Within OFR2, Ti2Mo2C3 [C2/m] (on the lattice of Ti2Cr2C3) is found to have an electronic density of states near the Fermi level (within about 0.2 eV) of 0.372 states/eV per atom.
RbZnAs [P6_3/mmc] was studied in vdW-DF-cx, where its Debye characteristic temperature from elastic data equals 230.3 K.
Within MACE-MPA-0 (machine-learned potential), ScHfIrPd [F-43m] is found to have a lowest optical-branch frequency at the BZ center (negative for an imaginary mode) of 75.22 1/cm.
Y2ScInN4 [Cmmm] (-1.2% biaxial strain in the (001) plane) was studied in PBE0, where its calculated minimum direct band gap equals 2.567 eV.
Ta2NbRu6Pt3 [C2/m] (at 8 GPa) was studied in DFT (r2SCAN), where its volume equals 14.4 Å³/atom.
Within rVV10, Ti2SSe2Te [P3m1] is found to have a lowest optical-branch frequency at the BZ center (negative for an imaginary mode) of 27.12 1/cm.
Within r²SCAN+D3(BJ)-ATM, ScAlO3 [R-3c] is found to have an average electron effective mass of 2.23 m_0.
Within HSE03, KVF2Cl2 [P4/mmm] is found to have a lowest optical-branch frequency at the BZ center (negative for an imaginary mode) of 49.88 1/cm.
Within DFT (r2SCAN), InGaZnO4 [R3m] (at 16 GPa) is found to have a volume change of -7.226 %.
MgZnCd2Se4 [Cm] was studied in DFT (PBEsol), where its hole conductivity effective mass (directional harmonic mean) equals 0.253 m_0, its G_Hill equals 17.58 GPa, its isotropic Young's modulus in the Voigt–Reuss–Hill (VRH) scheme equals 47.51 GPa, its maximum phonon frequency at Γ (simulation cell) equals 287.4 1/cm, its VRH Poisson's ratio equals 0.351 and its longitudinal sound velocity vl (polycrystalline) equals 3.909 km/s.
Within PET-OMAD-S (machine-learned potential), Ti6ZnGa [Pm-3] is found to have a volume of 15.5 Å³/atom.
TaVSi2 [P2/m] was studied in DFT (r2SCAN), where its crystal density equals 8.399 g/cm^3, its nearest-neighbor distance averaged over all atoms equals 2.501 Å, its a equals 2.815 Å, its cell length b equals 3.709 Å, its c equals 5.619 Å and its lattice angle β of the conventional cell equals 103.9 deg.
MnCo2Ga3 [P4/mmm] (-1.2% biaxial strain in the (110) plane) was studied in PBEsol+DMFT, where its largest long-lived d-shell local moment in the paramagnetic state equals 2.679 μ_B and its largest equal-time local magnetic moment of any d shell equals 3.064 μ_B.
Hf3TiP4 [P3m1] was studied in DFT-LDA, where its volume equals 16.6 Å³/atom.
Within SevenNet-0 (machine-learned potential), Ba2ZnAgN [P4/mmm] is found to have a lowest optical-branch frequency at the BZ center (negative for an imaginary mode) of 21.92 1/cm.
Cu2HgSiSe2Te2 [C2] was studied in MGGAC, where its calculated band gap equals 0.76 eV.